{"formula": "beta-Si3N4", "sg": "P6_3/m, #176", "case": "Si-site C, total spin moment of 1 μB in the +1 charge state and 0 μB in the 0 charge state", "xc": "r²SCAN", "remark": "one charge would lose its carrier to a band; from an extrapolated curve; such values missed their lab check", "Franck–Condon relaxation energy in charge state +1 after a vertical transition from charge state 0 [eV]": 1.05}
{"formula": "bixbyite Y2O3", "case": "Y-site Si, 6-fold O-coordinated Y site, mean distance 2.28 Å, total magnetic moment 0 μB for q = +1 and 1 μB for q = 0", "xc": "r²SCAN", "remark": "one charge is never the lowest (negative U); such values missed their lab check", "Franck–Condon relaxation energy in charge state +1 after a vertical transition from charge state 0 [eV]": 1.10, "Huang–Rhys factor in charge state +1, starting from the geometry of charge state 0": 29, "effective vibrational energy ħΩ of the charge +1 state along the +1/0 configuration coordinate [meV]": 33, "effective vibrational energy ħΩ of the charge 0 state along the +1/0 configuration coordinate [meV]": 31}
{"formula": "baddeleyite-type HfO2", "case": "Hf-site Si paired with Hf-site Nb, total spin moment of 0 μB in the +1 charge state and 1 μB in the 0 charge state", "xc": "HISS", "remark": "such values missed their lab check", "Franck–Condon relaxation energy in charge state +1 after a vertical transition from charge state 0 [eV]": 1.01, "Huang–Rhys factor in charge state +1, starting from the geometry of charge state 0": 16, "effective vibrational energy ħΩ of the charge +1 state along the +1/0 configuration coordinate [meV]": 56, "Franck–Condon relaxation energy in charge state 0 after a vertical transition from charge state +1 [eV]": 1.02, "Huang–Rhys factor in charge state 0, starting from the geometry of charge state +1": 17, "effective vibrational energy ħΩ of the charge 0 state along the +1/0 configuration coordinate [meV]": 54}
{"formula": "β-Ga2O3", "sg": "C2/m", "case": "Os on Ga's site, on the Ga site with 6 O neighbours at a mean 2.00 Å, net spin 2 μB at charge +1 and 1 μB at charge 0", "xc": "HISS", "remark": "such values missed their lab check", "Franck–Condon relaxation energy in charge state +1 after a vertical transition from charge state 0 [eV]": 0.90, "Huang–Rhys factor in charge state +1, starting from the geometry of charge state 0": 14, "effective vibrational energy ħΩ of the charge +1 state along the +1/0 configuration coordinate [meV]": 56, "Franck–Condon relaxation energy in charge state 0 after a vertical transition from charge state +1 [eV]": 0.88, "Huang–Rhys factor in charge state 0, starting from the geometry of charge state +1": 15, "effective vibrational energy ħΩ of the charge 0 state along the +1/0 configuration coordinate [meV]": 54}